DFT results

Q: What does PBEsol give for GaVO4 (space group Cmcm)?
A: The effective mass of electrons is 2.89 m_e.